When P_N in wurtzite gallium(III) nitride (charge +1, spin 1/2, about C1 symmetry, nucleus: Ga with 3 N at 1.91 to 1.93 Å and 1 P at 2.25 Å, 2.25 Å from the atom with the most spin) is calculated with DD-PBE0 on HSE06 geometries, the ⁶⁹Ga quadrupole coupling constant is 21.5 MHz and the atomic spin population (Voronoi partitioning) is 0.020 electrons. We ran HSE06 hybrid DFT on Cr on Ga's site in InGaZnO4 in P2/m (Ga and Zn ordered in rows, charge +2, spin 1/2, about Cs symmetry, nucleus: Ga with 5 O at 1.86 to 2.10 Å, 3.33 Å from the atom with the most spin, mean of 2 alike) and found that its ⁶⁹Ga quadrupole coupling constant is 25.9 MHz, its quadrupole asymmetry parameter is 0.37 and its atomic spin population (Voronoi partitioning) is 0.000 electrons. When N_O in monoclinic gallium(III) oxide (charge 0, spin 1/2, on the O site with 3 Ga at a mean 1.87 Å, about Cs symmetry, nucleus: Ga with 3 O at 1.84 to 1.87 Å and 1 N at 1.88 Å, 1.88 Å from the atom with the most spin, mean of 2 alike) is calculated with r²SCAN on HSE06 geometries, the ⁶⁹Ga quadrupole coupling constant is 15.7 MHz and the atomic spin population (Voronoi partitioning) is -0.003 electrons.